{"compound": "gaseous TaF2Cl2⁻", "system": "singlet, anion of: dichlorodifluorotantalum", "method": "ωB97X-D3(BJ)", "Ta-F distance (center to ligand) [Å]": 1.905, "Ta-Cl distance (center to ligand) [Å]": 2.370, "Cl-Ta-Cl angle [degrees]": 180, "Cl-Ta-F angle [degrees]": 90, "F-Ta-F angle [degrees]": 180}
{"compound": "gas-phase dissociation AcOMe → CH3C(O)OCH2 + H", "system": "parent molecule: methyl acetate", "method": "PBE0-D3(BJ)//ωB97X-D3(BJ)", "remark": "not checked against measurements; a structure keeps a stray imaginary mode", "bond dissociation energy at 0 K [eV]": 4.02}
{"compound": "polar orthorhombic (Pca21) ZrO2 with Sc on 18.8% of the cation sites and compensating vacancies on 4.69% of the O sites", "system": "stress-free, one quasi-random Zr26Sc6O61 cell, single domain, axis 1 the long one and 3 along the polarization as counted from fluorite", "method": "r2SCAN", "remark": "not checked against measurements; a more distorted form of the stress-free polar phase is lower; functionals disagree widely", "piezoelectric constant e33 [C/m²]": -0.09}
{"compound": "Zn-doped wurtzite Al0.67Sc0.33N with 12.5% cation substitution and compensating N vacancies on 4.17% of N sites", "system": "cell relaxed to zero stress, single Al26Sc16Zn6N46 SQS, all units switched together via the layered hexagonal phase", "method": "PBEsol", "remark": "not checked against measurements", "switching barrier [meV per formula unit]": 32.1, "energy of the reversed state relative to the start, with the dopants left in place [meV per formula unit]": 21.7}
{"compound": "gas-phase dissociation GeMe3(NEtMe) → GeMe3 + NEtMe", "method": "B2GP-PLYP-D3(BJ)//ωB97X-D3(BJ)", "remark": "not checked against measurements", "bond dissociation energy at 0 K [eV]": 3.25}
{"compound": "O-covered Ir(111) (0.25 ML, fcc sites, 2×2)", "system": "F atom (bonded to Ir of the surface; F-surface Ir 2.00 Å; one of 2 alike) of reacted NF3 (split into NO (with O from the slab, with no bond to the surface) and 3 × F (on Ir)), adsorption density 0.98 nm⁻²", "method": "r2SCAN ΔSCF on r2SCAN+rVV10 geometries", "remark": "its lab check passed, but had no case like this; other products may be lower", "core-level F 1s binding energy (from the Fermi level, calibrated to one measured line) [eV]": 682.32}
{"compound": "bare TiN(100)", "system": "ordered monolayer of the alkyne C14H26 (R-C≡CH → RCC* + ½ H2, R = dodecyl), 3.74 molecules per nm², 1 per cell", "method": "r2SCAN+rVV10 on rev-vdW-DF2 geometries", "remark": "this kind of calculation missed its lab check; such changes were mostly too negative", "change in work function on coating [eV]": 0.85}
{"compound": "aqueous conversion of [Zn(C4H5O6)(H2O)4]⁺ (octahedral, singlet, ligand bound by 1 alcohol OH and 1 carboxyl O, protonated at alcohol O, carboxyl O and coordinated alcohol O) to [Zn(C4H5O6)(H2O)3]⁺ (trigonal bipyramidal, singlet, ligand bound by 1 alcohol OH and 1 carboxyl O, protonated at alcohol O, carboxyl O and coordinated alcohol O)", "system": "balanced by liquid water; ligand, in any protonation state: L-tartrate", "method": "ωB97M-V/SMD//B3LYP-D4 with no outer waters", "remark": "not checked against measurements", "standard Gibbs energy change at 25 °C [kJ/mol]": 21.5}
{"compound": "GaF3(01-12), fivefold site", "system": "reaction Ga* + 3 F* + 3 CH3OH(g) → Ga vacancy + Ga(OCH3)3(g) + 3 HF(g) at a top Ga atom (originally bonded to 5 F), 2.01 nm² slab cell", "method": "r2SCAN+rVV10", "remark": "this method missed its lab check on which materials etch", "overall reaction energy per atom removed [eV]": 5.57}
{"compound": "wurtzite beryllium oxide", "space_group": "P6_3mc, #186", "method": "HSE06 (partly with r2SCAN force constants)", "highest phonon frequency [THz]": 33.0, "direction-averaged slow transverse sound speed [km/s]": 7.13, "direction-averaged fast transverse sound speed [km/s]": 7.52, "direction-averaged longitudinal sound speed [km/s]": 12.3}
{"compound": "first transition state in the aqueous cleavage of the Sn-O bond of Sn(CH3)(OH)2-OSn(OH)2CH3 (a cluster model of a tin-oxo resist) by F⁻", "system": "3 further explicit waters, etchant at 1 mol/L, a path on which the metal first binds the new group; at this point: Sn-F forms", "method": "ωB97M-V/SMD//B3LYP-D4", "Sn-O Wiberg bond order (bond to the leaving group)": 0.55, "intrinsic atomic orbital charge on the central Sn [e]": 1.85, "intrinsic atomic orbital charge on the leaving O [e]": -0.87, "Sn-F Wiberg bond order (forming bond)": 0.07}
{"compound": "a-InGaZnO4 with OH coverage of 6.9 nm⁻²", "system": "N atom (in C6H18HfN3; bonded to 2 C and Hf, and to Ga of the surface) of the adsorbed product of the step O-H* + Hf(NMe2)4 → O-Hf(NMe2)3* + HNMe2, adsorption density 0.86 nm⁻²", "method": "r2SCAN ΔSCF on r2SCAN+rVV10 geometries", "remark": "not checked against measurements; one small patch, and a learned potential made the glass; the surface is metastable, as it has a lower form; the product may have lower forms", "core-level N 1s binding-energy shift (relative to N bonded to 2 C and Hf in gaseous Hf(NMe2)4) [eV]": 0.42, "initial-state part of the N 1s shift (relative to N bonded to 2 C and Hf in gaseous Hf(NMe2)4) [eV]": 1.32, "final-state (screening) part of the N 1s shift (relative to N bonded to 2 C and Hf in gaseous Hf(NMe2)4) [eV]": -0.90}